First-principles data

wurtzite gallium(III) nitride, complex of substitutional scandium on the gallium site and a vacant gallium site by HSE06 hybrid DFT (remark: Sc_Ga–v_Ga can rearrange into a lower defect) -> binding energy for p-type limit, EF = Ev (positive if bound) -0.08 eV, binding energy for EF = Ev + Eg/2 (positive if bound) 0.17 eV, binding energy for n-type limit, EF = Ec (positive if bound) 0.24 eV, binding energy for neutral pair from neutral constituents (positive if bound) 0.08 eV
alpha-quartz SiO2 (P3221), P on Si's site next to interstitial H by HSE06 hybrid DFT -> binding energy for EF = Ev + Eg/2 (positive if bound) -0.33 eV, binding energy for neutral pair from neutral constituents (positive if bound) 3.86 eV
ferroelectric orthorhombic hafnium dioxide, complex of substitutional magnesium on the hafnium site and substitutional yttrium on the hafnium site by HSE06 hybrid DFT (remark: the host may rearrange around Mg_Hf(0)) -> binding energy for neutral pair from neutral constituents (positive if bound) 1.07 eV
monoclinic gallia, complex of substitutional germanium on the gallium site and substitutional germanium on the gallium site by HSE06 hybrid DFT -> binding energy for Fermi level at the host's own trapped hole's level (positive if bound) -0.34 eV, binding energy for EF = Ev + Eg/2 (positive if bound) -0.34 eV, binding energy for n-type limit, EF = Ec (positive if bound) -0.34 eV, binding energy for neutral pair from neutral constituents (positive if bound) -0.34 eV